bare Cu(111), N atom (in H3N2; bonded to 2 H and N, and to Cu of the surface) of the adsorbed product of the step N2H4 → NHNH2* + H* (N2H4 dissociates at a bond to H), coverage 1.14 per nm² | r²SCAN on r²SCAN+rVV10 geometries (remark: the product may have lower forms) | Bader charge of N (ground state): -0.82 e | Bader charge of N (with the core hole, counting its charge): -0.99 e | adsorbate's gain of Bader electrons with the core hole (which overstates the charge transfer): 0.54
step HCOOH* + O* → HCOO* + OH* on Ru(0001) with a preadsorbed O coverage of 9.8 nm⁻², slab cell with a surface area of 1.02 nm² | harmonic transition-state theory on rev-vdW-DF2 (remark: this method missed its lab check on clean surfaces' barriers; the saddle is mainly another motion than the bond's breaking; may be too fast, as any rise to the separated fragments isn't counted) | log10 of the backward rate constant in s⁻¹ (300 °C, per site at unit coverages): 5.1
amorphous Ta₂O₅ surface bearing 4.7 OH groups per nm², reaction O-H* + O-AlEt2* → (O)2AlEt* + C2H6 (later ligand exchange; following O-H* + AlEt3 → O-AlEt2* + C2H6; the grafted Al is bonded to one O and one OH of the surface), in-plane supercell area 1.27 nm² | transition-state theory on RPBE//r²SCAN+rVV10 (remark: r2SCAN+rVV10 missed its lab check on barriers; one patch of a glass that a learned potential made) | log10 of the rate constant of crossing the barrier in s⁻¹ (100 °C): 0.5 | log10 of the rate constant of crossing the barrier in s⁻¹ (200 °C): 3.1 | log10 of the rate constant of crossing the barrier in s⁻¹ (300 °C): 4.7 | log10 of the rate constant of crossing the barrier in s⁻¹ (400 °C): 5.9
W [Im3̄m], silicon impurity atom on the (110) facet, surface: vicinal (5 4 1̄), unreconstructed, step direction: [11̄1], terrace width: 11.6 Å, line density: 1 Si per 8.2 Å of step, site: step edge, substituting W | PBEsol | height above the unrelaxed step edge: -0.17 Å | offset from the unrelaxed step edge towards the lower terrace: -0.10 Å | shortest Si-W distance: 2.59 Å
ordered In₀.₇₅Al₀.₂₅As [P4̄3m], point defect Re_Al, atomically ordered alloy | HSE06 (remark: spin-orbit coupling matters here, and is left out; less sure for a partly filled d or f shell) | transition level above valence band (+1/0): 0.54 eV | transition level below conduction band (+1/0): 0.50 eV
rutile SnO₂ [P4₂/mnm], point defect S_O, charge +1, spin 1/2, about C2v symmetry, nucleus: Sn with 6 O at 2.04 to 2.08 Å, 4.85 Å from the atom with the most spin, mean of 4 alike | PBEsol on HSE06 geometries (remark: this charge is never the stable one; the isotropic part lacks core polarization) | isotropic ¹¹⁹Sn hyperfine coupling a: 12.5 MHz | axial ¹¹⁹Sn hyperfine coupling b (A∥ = a + 2b): -1.24 MHz
amorphous indium gallium oxide with an atomic In:Ga ratio of 1:5, O atom (bonded to 2 In and 1 Ga; 3.04 Å from the defect) at an O vacancy (charge 0; the missing O was bonded to 1 In and 2 Ga; nearest metals Ga at 1.5 Å, In at 1.8 Å, Ga at 2.3 Å, Ga at 3.2 Å and Ga at 3.4 Å) | HSE06 on r²SCAN geometries (remark: such values missed their lab check; a learned potential made the glass) | quadrupole coupling C_Q of ¹⁷O: 4.44 MHz
F-43m ZnTe with [In_Zn] = 1.1×10²¹ cm⁻³ (6.25% of Zn sites), periodic impurity array (q = 0), undoped r2SCAN+rVV10 latt. params., w/o SOC | r²SCAN (remark: not checked against measurements; its carriers are neither clearly free nor bound; the conduction band edge is ill-defined) | shift on doping of the lowest level into which the conduction band edge splits (majority spin): -0.423 eV | spectral weight of the lowest level into which the conduction band edge splits (majority spin): 47 % | shift on doping of the second-lowest level into which the conduction band edge splits (majority spin): 0.147 eV | spectral weight of the second-lowest level into which the conduction band edge splits (majority spin): 51 %
first intermediate along the aqueous acid-hydrolysis pathway, with H₃O⁺, for the Si-O bond of Si(OH)₂F-OSi(OH)₃ (SiO₂ cluster), 6 further explicit waters, etchant at 1 mol/L, associative path; at this point: adduct | ωB97M-V/SMD//B3LYP-D4 | Si-O Wiberg bond order (bond to the leaving group): 0.56 | intrinsic atomic orbital charge on the central Si: 1.93 e | intrinsic atomic orbital charge on the leaving O: -1.04 e
PtAl₂ [Fm3̄m], free-standing (110) nanofilm (thickness 1.25 nm), 6 atomic layers thick, [11̄0] transport direction, T = 300 K | PBEsol + non-self-consistent spin-orbit coupling on rescaled r²SCAN geometries (remark: not checked against measurements) | ballistic conductance per width: 10.1 G₀/nm | ballistic conductance per cross-sectional area: 0.624 ×10¹⁵ S/m² | ratio to the bulk's ballistic conductance per area: 0.728 | ratio to the bulk's conductivity (at the same constant relaxation time): 0.491
wurtzite Zn₀.₆₇Mg₀.₃₃O doped with Si (4.17% of cation sites), charge-compensated by cation vacancies (4.17% of cation sites), fully relaxed Zn₂₈Mg₁₆Si₂O₄₈ supercell, one special quasi-random structure | PBEsol (remark: not checked against measurements) | longitudinal sound speed along c at open circuit: 6.33 km/s
amorphous HfO2 with 6.7 OH per nm², O atom (in CH4AlO; bonded to H and Al, and to Hf of the surface; accepting an H bond from O, donating an H bond to O) of the adsorbed product of the step O-AlMe2* + H2O → O-AlMe(OH)* + CH4 (earlier: AlMe3 monomer binds at O-H and loses Me as CH4), coverage 0.84 per nm² | r²SCAN ΔSCF on r²SCAN+rVV10 geometries (remark: its lab check passed, but had no case like this; one small patch, and a learned potential made the glass; the product may have lower forms) | core-level O 1s binding energy (from the vacuum level of the adsorbate-free surface, calibrated to one measured line): 536.51 eV | core-level O 1s binding-energy shift (relative to the substrate's own line): 2.16 eV | initial-state part of the O 1s shift (relative to the substrate's own line): 0.96 eV | final-state (screening) part of the O 1s shift (relative to the substrate's own line): 1.20 eV
amorphous indium gallium oxide with an atomic In:Ga ratio of 2:1, O atom (neighbours Ga at 1.93 Å (which has 5 O), In at 2.12 Å (6 O), In at 2.23 Å (6 O), In at 2.26 Å (6 O)), defect-free, melt-quenched sample 3 | LAK ΔSCF on r²SCAN geometries (remark: not checked against measurements; a learned potential made the glass) | core-level O 1s binding-energy shift (relative to its element's mean in the defect-free film): 0.10 eV
H₃PO₄-induced splitting of the Si–N bond in a water-solvated silicon nitride cluster (SiF₃-N(SiH₃)₂), plus 4 explicit H2O, etchant conc. 1 M, proceeding associatively | ωB97M-V/C-PCM//B3LYP-D4 (remark: this method missed its lab check; ωB97M-V's Si-N barriers are far below those from measured etch rates) | Gibbs energy barrier at 25 °C (largest rise from the reactants or any minimum reached first): 42.7 kJ/mol | log10 of the Eyring rate per bond in s⁻¹ (25 °C, 1 mol/L of etchant): 5.3
carbon-doped 2H-MoS₂ (P63/mmc) at a doping level of 7.7×10²⁰ atoms/cm³ (2.08% S-site substitution), neutral dopants periodically arranged in the layered bulk, cell fixed to the undoped r2SCAN+rVV10 one, spin-orbit interaction omitted | r²SCAN on r²SCAN+rVV10 geometries (remark: not checked against measurements) | band velocity relative to the undoped band's (corrected for the array's band folding, valence band, at the level that one hole per dopant would reach): 0.76 | spectral weight kept by the unfolded band (valence band, at the level that one hole per dopant would reach): 81 % | share of the band on C (valence band, at the level that one hole per dopant would reach): 1.9 % | share of the band on the replaced atom before doping (valence band, at the level that one hole per dopant would reach): 0.7 %
amorphous indium zinc oxide with an atomic In:Zn ratio of 1:2, O atom (bonded to 1 In and 2 Zn; 3.80 Å from the defect) at interstitial H (charge +1; as a hydroxyl; nearest metals Zn at 2.3 Å, Zn at 2.5 Å, Zn at 2.5 Å, In at 2.6 Å and Zn at 2.7 Å) | r²SCAN (remark: such values missed their lab check; a learned potential made the glass) | quadrupole coupling C_Q of ¹⁷O: 4.32 MHz | field-gradient asymmetry η: 0.42
amorphous InGaZnO_x (In/Ga/Zn molar ratio 2/3/1), Ga atom (bonded to 4 O; 2.62 Å from the defect) at interstitial H (charge -1; as H on metal; nearest metals In at 2.0 Å, In at 2.0 Å, Ga at 2.6 Å, Zn at 3.2 Å and In at 3.3 Å) | HSE06 on r²SCAN geometries (remark: such values missed their lab check; a learned potential made the glass; usually not the lowest form at this charge) | quadrupole coupling C_Q of ⁷¹Ga: -17.5 MHz
hydroxyl-terminated α-Al₂O₃(0001) (15.3 μ-OH/nm²), band of the O-H stretch of OH bonded to two Al (the higher in wavenumber of 2 such; 3 modes per cell) at the reacting site before the step Ru(chd)(CO)3 → Ru(chd)(CO)2* + CO (chd = 1,3-cyclohexadiene), 1.4 nm² per periodic cell | r²SCAN+rVV10 (remark: such values missed their lab check in r2SCAN+rVV10) | harmonic wavenumber (intensity-weighted mean): 3865 cm-1 | anharmonic wavenumber (Morse estimate): 3678 cm-1 | harmonic wavenumber with D in place of H: 2813 cm-1
hydrogen interstitial (H_i) in amorphous In-Sc oxide with In:Sc = 5:1 | DD-PBE0 (remark: a learned potential made the glass; not checked against measurements; some of its traps are shallow in r2SCAN, and may ionise in a larger cell) | standard deviation over sites of the transition level (+1/-1): 0.25 eV | standard deviation over sites of the transition level (+1/-1, after any downhill hop at each charge): 0.28 eV
Co(Me-amd)2 adsorbed on Co/Si-terminated CoSi2(110), Me-amd: N,N'-dimethylacetamidinate | rev-vdW-DF2 (remark: this method missed its lab check) | adsorption energy (negative if bound): -3.51 eV | formation energy (against Co(s), CH4(g), NH3(g) and H2(g)): 7.13 eV
4H-SiC [P6₃mc], Mg_Si–F_C center, 4H polytype, charge 0, spin 1/2, on the hexagonal site of C and the quasi-cubic site of Si, about C1 symmetry, nucleus: Si with 3 C at 1.85 to 1.86 Å, with the most spin | HSE06 (remark: this charge is never the stable one) | net spin on the atom (in its Voronoi cell): 0.446 electrons | net s spin on the atom (in its PAW sphere): 0.037 electrons | net p spin on the atom (in its PAW sphere): 0.183 electrons | net d spin on the atom (in its PAW sphere): 0.003 electrons
amorphous InGaZnO4 with 6.9 OH per nm², Ga atom (in C2H7GaNO; bonded to O and N, and to 2 O of the surface) of the adsorbed product of the step O-Ga(NMe2)2* + H2O → O-Ga(NMe2)(OH)* + HNMe2 (earlier: Ga(NMe2)3 monomer binds at O-H and loses NMe2 as HNMe2), coverage 0.86 per nm² | PBEsol ΔSCF on r²SCAN+rVV10 geometries (remark: not checked against measurements; one small patch, and a learned potential made the glass; the surface is metastable, as it has a lower form; the product may have lower forms) | core-level Ga 2p3/2 binding-energy shift (relative to Ga bonded to 3 N in gaseous Ga(NMe2)3): -0.28 eV
transition state of the gas-phase abstraction Ir(EtCp)(CO)2 + H → Ir(cyclo[C(CHCH3)CHCHCHCH])(CO)2 + H2, on the doublet potential energy surface | ωB97X-D3(BJ) | magnitude of the imaginary frequency: 1409 cm-1 | total Hirshfeld charge on the first reactant's atoms: 0.02 e | net spin population on the first reactant's atoms: 0.54
amorphous gallium zinc oxide with an atomic Ga:Zn ratio of 1:1, 10 O atoms (those within 4 Å of the defect) at an O vacancy (charge +2; the missing O was bonded to 2 Ga and 1 Zn; nearest metals Ga at 1.8 Å, Zn at 2.5 Å, Ga at 2.6 Å, Ga at 2.7 Å and Ga at 3.4 Å) | r²SCAN (remark: not checked against measurements; a learned potential made the glass; includes a lasting rearrangement of the glass; without the cell's charged background, about 0.2 eV higher per unit of positive charge) | mean initial-state O 1s binding-energy shift (relative to the same atoms without the defect): 0.24 eV
TaAl₃ [I4/mmm], TiAl3-type (D022) structure, pulled in tension along [100] under a constant hydrostatic pressure of 4 GPa, other stresses allowed to relax, with stress and strain zeroed at the pressurized state | r²SCAN | stiffness of the softest long-wavelength acoustic wave (at 10% tensile strain): 54.0 GPa | stiffness of the softest long-wavelength acoustic wave (at 12.5% tensile strain): 33.1 GPa
reaction CH4* → CH3* + H* on Si-terminated PtSi(011) (axes b < a < c) precovered with 3.8 CH3 per nm², slab cell with a surface area of 1.58 nm² | r²SCAN+rVV10//rev-vdW-DF2 (remark: the same calculation in rev-vdW-DF2 missed its lab check on clean surfaces' barriers) | activation barrier from the adsorbed reactant: 1.34 eV | reverse activation barrier from the separately adsorbed products: 2.58 eV | energy of the transition state relative to the gas-phase reactant: 1.16 eV | energy of the transition state less that on the clean surface, both relative to the gas: 0.18 eV
bixbyite In2O3 [Ia-3], Mo on In's site next to N on O's site, charge +2, C1 symmetry, local vibrational mode: the 3rd highest of 4 found about its light atoms, mostly of atoms other than the defect's N, in a phonon gap | PBEsol at r²SCAN's lattice (remark: its lab check passed, but had no case like this) | harmonic wavenumber: 275 cm-1
amorphous Ga2O3, Ga atom (neighbours O at 1.81, 1.92, 1.97 and 2.05 Å; H at 1.70 Å; nearest metal Ga at 3.01 Å; 1.7 Å from the defect) at an O vacancy holding one H (charge 0; as H on metal; the missing O was bonded to 3 Ga; nearest metals Ga at 1.9 Å, Ga at 2.2 Å, Ga at 2.3 Å, Ga at 3.0 Å and Ga at 3.5 Å) | LAK on r²SCAN geometries (remark: a learned potential made the glass; this form is never the stable one in HSE06) | net s spin on the atom (in its PAW sphere): 0.009 electrons | net p spin on the atom (in its PAW sphere): 0.010 electrons | net d spin on the atom (in its PAW sphere): 0.003 electrons
interstitial Pd in amorphous Si₃N₄, q = +1, midgap Fermi level, mean over the most stable site in each supercell | HSE06 on r²SCAN geometries (remark: not checked against measurements; a learned potential made the glass; the guest binds to a flaw of the glass in some cells) | solution energy (against a free Pd atom): -1.40 eV
ordered Hf₀.₅Zr₀.₅O₂ [Pc], F_O–F_O center, polar orthorhombic phase, Hf and Zr in alternate (001) planes, charge -1, spin 1/2, on the O site with 1 Hf and 2 Zr at a mean 2.11 Å and the O site with 1 Hf and 2 Zr at a mean 2.11 Å, about C1 symmetry, nucleus: Hf with 7 O at 2.04 to 2.23 Å, 3.5 Å from the atom with the most spin | HSE06 (remark: hardly checked against measurements for such a metal; this charge is never the stable one; the isotropic part lacks core polarization) | principal ¹⁷⁷Hf hyperfine value (smallest in size): -5.65 MHz | principal ¹⁷⁷Hf hyperfine value (middle in size): -12.1 MHz | principal ¹⁷⁷Hf hyperfine value (largest in size): -13.2 MHz
amorphous InGaZnO_x (In/Ga/Zn molar ratio 3/2/1), In atom (bonded to 5 O; 3.73 Å from the defect) at an O vacancy (charge +2; the missing O was bonded to 2 In, 1 Ga and 1 Zn; nearest metals In at 2.4 Å, In at 2.5 Å, Ga at 2.6 Å, Zn at 2.9 Å and Zn at 3.0 Å) | r²SCAN (remark: not checked against measurements; a learned potential made the glass; without the cell's charged background, about 0.2 eV higher per unit of positive charge; with the core hole its sign may differ) | initial-state In 1s binding-energy shift (relative to its element's mean in the defect-free film): 0.45 eV | initial-state In 1s binding-energy shift (relative to the same atom without the defect): 0.02 eV
TiO₂(001) (anatase, hydroxylated, terminal OH at 4.7 nm⁻²), surface O atom (bonded to H and 2 Ti; 1.3 Å below the adsorbate-free surface's top heavy atom) beside intact adsorbed SiCl4, adsorbed at a surface density of 0.78 × 10¹⁴ per cm² | PBEsol ΔSCF on r²SCAN+rVV10 geometries (remark: its lab check passed, but had no case like this; the real surface's full reconstruction is left out) | core-level O 1s binding energy (from the vacuum level of the adsorbate-free surface, calibrated to one measured line): 536.92 eV | core-level O 1s binding-energy shift (relative to the substrate's own line): 1.24 eV